Relaxed structures from a DFT study of C on Sb's site at the Ga core of the 90° Shockley partial in GaSb (F-43m)

They can include metastable forms and reference structures, such as a clean host or a free molecule. Learned potentials proposed many of the starting structures, and made any amorphous part.

The defect in the dipole's cell (CGa288Sb287, charge +1), relaxed in r2SCAN:
576
Lattice="21.2393 -21.3152 0.0118 23.7565 21.3152 -0.032 0 0 17.3492" pbc="T T T"
Ga 19.482 -13.745 0.005
Sb 11.879 -11.078 0.019
Sb 19.444 -11.084 0.008
Sb 26.922 -11.081 -0.002
Ga 21.954 -10.205 0.004
Ga 14.391 -10.143 0.01
Sb 29.431 -7.577 0.001
Sb 21.987 -7.546 0.011
Sb 14.421 -7.448 0.001
Ga 24.495 -6.658 0.007
Ga 31.92 -6.707 0.021
Ga 9.306 -6.614 0.002
Ga 16.982 -6.644 0.008
Sb 31.968 -4.056 0.019
Sb 9.215 -3.953 0.006
Sb 24.612 -3.998 0.01
Ga 19.665 -3.108 0.011
Ga 27.123 -3.105 0
Sb 3.698 -0.475 0.005
Sb 19.96 -0.458 0.046
Ga 22.487 0.452 0.01
Sb 22.843 3.096 0.011
Sb 38.349 3.066 -0.002
Ga 17.946 4.012 0.027
Ga 25.37 4.005 0.004
Ga 40.843 4.026 -0.022
Sb 33.097 6.611 0.02
Sb 18.045 6.654 0.021
Sb 25.494 6.662 0.002
Ga 20.532 7.543 0.007
Ga 28.017 7.545 0.002
Ga 35.626 7.537 -0.009
Sb 13.126 10.171 -0.009
Sb 20.563 10.193 0.006
Sb 28.06 10.208 -0.005
Ga 15.609 11.039 0.032
Ga 23.05 11.094 -0.007
Ga 30.578 11.097 0.005
Sb 23.012 13.751 -0.015
Sb 30.556 13.766 -0.014
Ga 18.053 14.57 -0.016
Ga 25.503 14.641 -0.022
Ga 20.401 18.183 -0.026
Sb 15.459 3.168 0.051
Ga 33.072 3.915 0.068
Sb 15.583 13.676 0.071
Ga 34.468 -3.263 0.189
Ga 14.82 0.62 0.533
Sb 34.988 -0.681 0.693
Sb 37.629 -0.657 1.91
Sb 13.243 -3.714 2.017
Ga 12.68 0.508 2.011
Sb 28.184 -14.619 2.142
Ga 13.151 -6.448 2.149
Ga 15.897 -3.066 2.133
Sb 7.464 -0.479 2.143
Sb 31.102 -0.5 2.123
Ga 26.271 0.457 2.1
Ga 42.507 0.474 2.127
Sb 4.579 3.112 2.145
Sb 11.892 3.094 2.079
Ga 7.017 4.062 2.077
Ga 9.424 7.565 2.105
Sb 21.647 17.285 2.142
Ga 24.114 18.19 2.134
Sb 23.77 20.851 2.137
Sb 18.383 -18.188 2.168
Ga 20.872 -17.289 2.167
Sb 20.749 -14.638 2.169
Ga 15.654 -13.782 2.173
Ga 23.24 -13.752 2.163
Sb 15.649 -11.089 2.168
Sb 23.201 -11.099 2.169
Sb 30.633 -11.12 2.153
Ga 33.128 -10.293 2.165
Ga 18.177 -10.202 2.181
Ga 25.691 -10.205 2.17
Ga 10.624 -10.135 2.189
Sb 33.115 -7.668 2.17
Sb 25.718 -7.555 2.174
Sb 18.215 -7.53 2.192
Sb 10.632 -7.427 2.18
Ga 20.744 -6.658 2.183
Ga 28.213 -6.681 2.167
Sb 5.42 -4.006 2.173
Sb 20.869 -3.996 2.195
Sb 28.305 -4.024 2.168
Ga 38.004 -3.273 2.165
Ga 30.798 -3.159 2.19
Ga 23.395 -3.097 2.178
Sb 23.716 -0.447 2.166
Ga 4.917 0.461 2.159
Sb 19.138 3.095 2.192
Sb 26.633 3.104 2.159
Ga 36.933 3.866 2.161
Ga 21.638 3.994 2.183
Ga 29.205 3.97 2.163
Ga 14.285 4.144 2.186
Sb 21.755 6.647 2.175
Sb 29.296 6.646 2.162
Sb 36.883 6.577 2.15
Sb 14.346 6.75 2.183
Ga 31.841 7.515 2.202
Ga 16.842 7.552 2.188
Ga 24.254 7.553 2.171
Sb 16.852 10.184 2.196
Sb 24.295 10.21 2.165
Sb 31.872 10.214 2.173
Ga 19.327 11.08 2.175
Ga 26.799 11.101 2.161
Sb 19.287 13.727 2.169
Sb 26.77 13.76 2.151
Ga 21.76 14.631 2.157
Ga 29.276 14.652 2.156
Ga 35.589 -6.818 2.279
Ga 7.941 -3.135 2.25
Sb 16.384 -0.466 2.344
Ga 18.878 0.45 2.273
Sb 34.286 3.012 2.29
Sb 35.561 -4.186 2.378
Ga 33.548 0.445 2.61
C 12.818 -0.299 4.019
Ga 12.515 -2.317 4.173
Sb 41.226 -0.464 4.234
Ga 29.868 0.447 4.244
Ga 38.65 0.455 4.195
Ga 10.745 4.09 4.213
Sb 22.122 -18.202 4.335
Ga 24.591 -17.295 4.331
Sb 16.967 -14.64 4.336
Sb 24.476 -14.65 4.335
Ga 19.48 -13.757 4.337
Ga 26.953 -13.764 4.328
Sb 11.881 -11.092 4.346
Sb 19.448 -11.097 4.341
Sb 26.908 -11.122 4.335
Ga 29.393 -10.264 4.325
Ga 21.956 -10.215 4.34
Ga 14.389 -10.141 4.324
Sb 21.991 -7.557 4.344
Sb 29.385 -7.631 4.335
Sb 14.421 -7.44 4.298
Ga 31.883 -6.854 4.338
Ga 24.494 -6.661 4.341
Ga 9.392 -6.402 4.334
Sb 31.881 -4.237 4.334
Sb 24.612 -4.005 4.34
Sb 9.536 -3.675 4.319
Ga 4.105 -3.141 4.334
Ga 27.116 -3.112 4.333
Sb 3.739 -0.477 4.325
Sb 27.379 -0.457 4.31
Ga 1.233 0.46 4.315
Sb 15.406 3.002 4.287
Sb 22.865 3.102 4.346
Sb 38.317 3.1 4.314
Sb 8.224 3.292 4.302
Ga 17.89 3.944 4.348
Ga 25.393 4.006 4.331
Ga 40.839 4.014 4.298
Sb 18.02 6.609 4.35
Sb 10.647 6.719 4.281
Sb 25.516 6.671 4.331
Ga 20.51 7.514 4.34
Ga 35.627 7.519 4.329
Ga 13.127 7.592 4.348
Ga 28.04 7.567 4.326
Sb 13.114 10.215 4.349
Sb 20.552 10.17 4.337
Sb 28.093 10.242 4.323
Ga 23.038 11.082 4.334
Ga 30.617 11.165 4.329
Sb 23.004 13.74 4.327
Sb 30.635 13.859 4.313
Ga 18.052 14.592 4.347
Ga 25.494 14.631 4.319
Sb 25.374 17.289 4.307
Ga 20.408 18.199 4.308
Ga 16.973 -6.601 4.363
Sb 39.216 -4.075 4.36
Sb 17.053 -3.934 4.382
Ga 19.624 -3.092 4.362
Ga 14.823 0.284 4.37
Ga 22.539 0.452 4.381
Ga 8.103 0.701 4.355
Sb 30.432 3.064 4.359
Sb 33.091 6.6 4.402
Ga 15.618 11.024 4.372
Sb 15.601 13.652 4.41
Ga 34.29 -3.29 4.544
Sb 19.989 -0.447 4.464
Ga 33.054 3.902 4.464
Sb 33.797 -0.696 5.067
Ga 12.066 0.515 5.681
Sb 31.146 -0.673 6.265
Ga 13.153 -6.474 6.436
Sb 13.232 -3.741 6.408
Ga 7.959 -3.136 6.408
Sb 37.663 -0.503 6.427
Ga 42.487 0.462 6.41
Sb 11.902 3.114 6.352
Sb 23.797 20.867 6.45
Sb 18.359 -18.197 6.504
Ga 20.857 -17.302 6.506
Sb 20.737 -14.647 6.511
Sb 28.189 -14.604 6.513
Ga 23.233 -13.765 6.511
Ga 15.7 -13.728 6.504
Sb 15.671 -11.054 6.489
Sb 23.19 -11.11 6.513
Sb 30.636 -11.108 6.496
Ga 33.122 -10.254 6.531
Ga 18.198 -10.194 6.508
Ga 25.681 -10.223 6.505
Ga 10.624 -10.139 6.507
Sb 25.699 -7.575 6.513
Sb 33.111 -7.629 6.536
Sb 18.236 -7.534 6.511
Sb 10.631 -7.432 6.488
Ga 20.76 -6.659 6.514
Ga 28.193 -6.718 6.507
Sb 28.254 -4.074 6.51
Sb 5.434 -4.005 6.492
Sb 20.885 -4.002 6.514
Ga 30.743 -3.275 6.483
Ga 37.962 -3.169 6.507
Ga 23.41 -3.104 6.512
Sb 23.751 -0.456 6.534
Ga 4.913 0.463 6.485
Ga 26.259 0.476 6.504
Sb 4.591 3.116 6.485
Sb 19.114 3.092 6.521
Sb 26.616 3.119 6.51
Ga 14.374 4.035 6.459
Ga 21.63 3.987 6.508
Ga 29.166 4.008 6.498
Ga 37.038 3.997 6.521
Ga 7.024 4.08 6.521
Sb 21.753 6.646 6.508
Sb 14.352 6.672 6.494
Sb 29.281 6.674 6.504
Sb 36.948 6.666 6.495
Ga 16.837 7.534 6.518
Ga 24.258 7.545 6.499
Ga 9.431 7.574 6.464
Ga 31.818 7.556 6.536
Sb 16.85 10.171 6.538
Sb 24.301 10.206 6.498
Sb 31.864 10.24 6.505
Ga 19.331 11.06 6.506
Ga 26.807 11.096 6.492
Sb 19.3 13.704 6.501
Sb 26.777 13.759 6.484
Ga 21.763 14.642 6.493
Ga 29.284 14.649 6.475
Sb 21.655 17.301 6.482
Ga 24.126 18.204 6.478
Ga 35.598 -6.805 6.584
Sb 35.568 -4.174 6.65
Ga 15.831 -2.999 6.591
Sb 7.443 -0.481 6.569
Ga 18.615 0.464 6.58
Sb 34.519 3.066 6.634
Sb 15.982 -0.337 6.721
Ga 35.236 0.492 6.943
Sb 11.205 -0.433 8.129
Ga 11.752 -3.03 8.54
Ga 30.131 0.449 8.549
Ga 38.899 0.441 8.546
Ga 14.394 -10.15 8.648
Sb 14.426 -7.459 8.607
Sb 27.545 -0.461 8.608
Sb 41.383 -0.464 8.615
Sb 8.287 3.134 8.636
Sb 30.468 3.093 8.639
Ga 10.73 4.04 8.574
Sb 10.678 6.679 8.6
Sb 25.418 17.319 8.642
Sb 22.125 -18.206 8.672
Ga 24.6 -17.309 8.677
Sb 24.489 -14.654 8.676
Sb 16.97 -14.626 8.678
Ga 19.482 -13.744 8.683
Ga 26.954 -13.725 8.68
Sb 11.878 -11.076 8.681
Sb 19.443 -11.083 8.685
Sb 26.924 -11.084 8.676
Ga 21.954 -10.205 8.683
Ga 29.415 -10.214 8.664
Sb 29.429 -7.57 8.677
Sb 21.987 -7.546 8.691
Ga 24.495 -6.658 8.685
Ga 31.92 -6.707 8.698
Ga 9.317 -6.615 8.674
Ga 16.98 -6.64 8.676
Sb 31.966 -4.056 8.694
Sb 39.207 -4.101 8.652
Sb 17.125 -3.983 8.689
Sb 24.611 -3.997 8.688
Sb 9.233 -3.95 8.653
Ga 4.162 -3.106 8.673
Ga 19.666 -3.102 8.687
Ga 27.122 -3.104 8.677
Sb 19.969 -0.452 8.677
Sb 3.835 -0.442 8.719
Ga 1.266 0.456 8.67
Ga 8.725 0.499 8.664
Ga 22.494 0.457 8.662
Sb 22.846 3.101 8.682
Sb 38.349 3.069 8.673
Sb 15.524 3.231 8.695
Ga 33.07 3.915 8.742
Ga 25.373 4.009 8.676
Ga 40.844 4.028 8.656
Ga 18.001 4.055 8.697
Sb 33.096 6.611 8.692
Sb 18.071 6.687 8.692
Sb 25.497 6.667 8.675
Ga 28.02 7.55 8.675
Ga 35.625 7.538 8.659
Ga 13.15 7.554 8.662
Ga 20.555 7.566 8.681
Sb 13.131 10.179 8.666
Sb 20.578 10.212 8.68
Sb 28.065 10.215 8.668
Ga 15.615 11.044 8.707
Ga 23.064 11.11 8.667
Ga 30.582 11.104 8.679
Sb 15.585 13.68 8.745
Sb 23.028 13.767 8.661
Sb 30.565 13.775 8.656
Ga 18.055 14.573 8.66
Ga 25.521 14.659 8.654
Ga 20.402 18.184 8.652
Ga 34.466 -3.263 8.864
Ga 14.983 0.668 9.061
Sb 34.981 -0.682 9.368
Ga 12.702 0.646 10.06
Sb 37.621 -0.656 10.585
Sb 13.239 -3.862 10.683
Sb 11.893 3.129 10.726
Sb 18.388 -18.184 10.843
Ga 20.881 -17.291 10.844
Sb 20.752 -14.639 10.845
Sb 28.205 -14.631 10.823
Ga 15.649 -13.771 10.843
Ga 23.245 -13.755 10.844
Sb 15.64 -11.077 10.833
Sb 23.202 -11.101 10.846
Sb 30.638 -11.119 10.818
Ga 33.133 -10.294 10.844
Ga 25.693 -10.207 10.848
Sb 33.117 -7.668 10.846
Sb 10.636 -7.463 10.843
Ga 28.213 -6.683 10.847
Ga 13.174 -6.546 10.77
Sb 28.305 -4.025 10.846
Ga 38.002 -3.271 10.84
Ga 15.869 -3.052 10.832
Sb 31.098 -0.5 10.801
Sb 23.698 -0.443 10.837
Ga 26.258 0.457 10.775
Ga 42.527 0.48 10.792
Sb 4.611 3.093 10.825
Sb 26.625 3.103 10.835
Ga 36.93 3.87 10.834
Ga 7.044 4.047 10.8
Ga 29.199 3.965 10.838
Ga 14.299 4.141 10.831
Sb 29.291 6.641 10.836
Sb 36.88 6.581 10.822
Sb 21.765 6.656 10.85
Ga 9.437 7.566 10.767
Ga 24.262 7.563 10.845
Sb 24.307 10.223 10.84
Sb 31.866 10.202 10.846
Ga 19.334 11.087 10.849
Ga 26.812 11.119 10.835
Sb 19.294 13.734 10.844
Sb 26.794 13.783 10.826
Ga 21.767 14.638 10.831
Ga 29.305 14.686 10.827
Sb 21.658 17.292 10.816
Ga 24.127 18.197 10.807
Sb 23.8 20.859 10.795
Ga 10.62 -10.159 10.859
Ga 18.171 -10.199 10.853
Sb 25.717 -7.556 10.851
Sb 18.205 -7.527 10.865
Ga 20.736 -6.652 10.857
Sb 5.475 -3.961 10.85
Sb 20.865 -3.989 10.873
Ga 30.798 -3.159 10.866
Ga 23.391 -3.094 10.854
Ga 7.991 -3.025 10.867
Ga 18.91 0.445 10.906
Ga 5.159 0.46 10.873
Sb 19.15 3.101 10.867
Ga 21.644 4.001 10.857
Sb 14.36 6.75 10.859
Ga 31.836 7.506 10.875
Ga 16.854 7.56 10.862
Sb 16.859 10.191 10.871
Ga 35.59 -6.818 10.955
Sb 16.425 -0.442 10.968
Sb 7.785 -0.348 11.01
Sb 34.284 3.012 10.963
Sb 35.559 -4.186 11.052
Ga 33.544 0.445 11.286
Sb 12.66 -0.392 12.595
Ga 12.075 -2.986 12.905
Sb 41.228 -0.462 12.892
Ga 29.859 0.445 12.919
Ga 38.651 0.459 12.862
Ga 10.676 4.11 12.908
Sb 10.667 6.731 12.934
Sb 22.135 -18.203 13.008
Ga 24.611 -17.307 13.008
Sb 24.489 -14.659 13.008
Sb 16.96 -14.628 13.011
Ga 19.478 -13.754 13.009
Ga 26.967 -13.771 13.004
Sb 11.879 -11.101 13.022
Sb 19.443 -11.095 13.013
Sb 26.913 -11.127 13.01
Ga 29.401 -10.278 13.001
Ga 21.952 -10.211 13.012
Ga 14.389 -10.147 13.004
Sb 21.985 -7.553 13.018
Sb 29.389 -7.641 13.011
Sb 14.407 -7.454 12.984
Ga 31.884 -6.856 13.014
Ga 24.489 -6.659 13.015
Ga 16.955 -6.604 13.037
Ga 9.386 -6.508 13.019
Sb 31.881 -4.239 13.009
Sb 39.217 -4.073 13.032
Sb 24.611 -4.003 13.014
Sb 9.414 -3.8 13.013
Ga 4.125 -3.118 13.003
Ga 19.615 -3.084 13.039
Ga 27.115 -3.113 13.009
Sb 3.794 -0.456 12.966
Sb 27.367 -0.457 12.986
Ga 1.274 0.462 12.965
Sb 15.438 3.081 12.975
Sb 22.855 3.101 13.026
Sb 30.428 3.061 13.034
Sb 38.316 3.104 12.986
Sb 8.223 3.204 12.995
Ga 17.92 3.979 13.027
Ga 25.384 4.002 13.009
Ga 40.837 4.023 12.97
Sb 18.036 6.632 13.028
Sb 25.51 6.667 13.008
Ga 20.524 7.529 13.016
Ga 35.624 7.514 13.004
Ga 13.14 7.59 13.027
Ga 28.034 7.558 13.001
Sb 13.125 10.213 13.025
Sb 20.561 10.181 13.012
Sb 28.085 10.232 12.998
Ga 15.624 11.028 13.048
Ga 23.046 11.091 13.008
Ga 30.608 11.14 13.004
Sb 23.013 13.748 13
Sb 30.619 13.829 12.992
Ga 18.055 14.594 13.021
Ga 25.504 14.642 12.991
Sb 25.393 17.299 12.978
Ga 20.409 18.201 12.978
Sb 17.041 -3.933 13.059
Sb 19.964 -0.439 13.141
Ga 15.149 0.406 13.118
Ga 22.519 0.451 13.058
Ga 33.051 3.899 13.139
Sb 33.088 6.595 13.076
Sb 15.605 13.655 13.085
Ga 34.289 -3.29 13.219
Ga 8.848 0.644 13.363
Sb 33.795 -0.695 13.743
Ga 11.111 0.647 14.486
Sb 31.143 -0.673 14.938
Sb 37.667 -0.502 15.097
Ga 42.482 0.463 15.064
Sb 11.832 3.15 15.054
Ga 9.442 7.544 15.138
Ga 24.122 18.202 15.142
Sb 23.787 20.865 15.085
Sb 18.357 -18.196 15.172
Ga 20.855 -17.302 15.172
Sb 20.737 -14.647 15.18
Sb 28.195 -14.621 15.189
Ga 23.234 -13.765 15.174
Ga 15.696 -13.718 15.186
Sb 23.19 -11.11 15.182
Sb 30.642 -11.13 15.174
Sb 15.663 -11.041 15.18
Ga 33.122 -10.259 15.204
Ga 10.619 -10.167 15.19
Ga 18.193 -10.193 15.182
Ga 25.681 -10.223 15.174
Sb 25.699 -7.574 15.183
Sb 33.112 -7.633 15.21
Sb 10.63 -7.473 15.187
Sb 18.227 -7.533 15.184
Ga 20.752 -6.655 15.189
Ga 28.195 -6.724 15.179
Ga 13.158 -6.54 15.174
Sb 28.256 -4.078 15.184
Sb 5.425 -4.016 15.165
Sb 20.883 -3.998 15.185
Sb 13.2 -3.853 15.172
Ga 30.743 -3.276 15.158
Ga 37.963 -3.169 15.18
Ga 7.924 -3.078 15.162
Ga 23.408 -3.102 15.185
Ga 15.794 -2.998 15.247
Sb 7.337 -0.463 15.218
Sb 23.731 -0.453 15.215
Ga 4.863 0.451 15.189
Ga 26.244 0.473 15.182
Sb 4.599 3.11 15.168
Sb 19.101 3.08 15.207
Sb 26.61 3.116 15.186
Ga 14.319 3.989 15.166
Ga 21.617 3.98 15.192
Ga 29.162 4.003 15.174
Ga 37.038 3.997 15.196
Ga 7.043 4.063 15.178
Sb 14.34 6.638 15.176
Sb 21.748 6.64 15.186
Sb 29.276 6.667 15.18
Sb 36.947 6.668 15.172
Ga 16.821 7.519 15.198
Ga 24.252 7.539 15.177
Ga 31.813 7.544 15.212
Sb 16.844 10.16 15.215
Sb 24.295 10.2 15.174
Sb 31.856 10.225 15.183
Ga 19.326 11.053 15.181
Ga 26.801 11.089 15.168
Sb 19.297 13.699 15.174
Sb 26.771 13.751 15.159
Ga 21.76 14.638 15.165
Ga 29.277 14.64 15.155
Sb 21.652 17.297 15.152
Ga 35.598 -6.806 15.258
Sb 35.568 -4.175 15.324
Ga 18.615 0.445 15.301
Sb 34.519 3.066 15.308
Sb 15.992 -0.345 15.511
Ga 35.239 0.492 15.616
Sb 11.181 -0.325 17.113
Ga 11.697 -2.945 17.229
Ga 30.132 0.45 17.222
Ga 38.905 0.439 17.216
Sb 22.11 -18.205 17.343
Ga 24.584 -17.301 17.332
Sb 24.482 -14.648 17.344
Ga 26.95 -13.72 17.336
Ga 29.418 -10.224 17.336
Sb 39.207 -4.103 17.325
Sb 17.125 -3.991 17.334
Ga 4.13 -3.128 17.341
Sb 27.546 -0.462 17.278
Sb 41.39 -0.464 17.281
Ga 1.177 0.45 17.336
Ga 8.635 0.426 17.319
Sb 8.265 3.092 17.313
Sb 30.47 3.093 17.313
Ga 10.698 4.025 17.263
Sb 10.665 6.663 17.308
Ga 13.136 7.543 17.334
Sb 25.391 17.299 17.314
Sb 16.971 -14.628 17.352
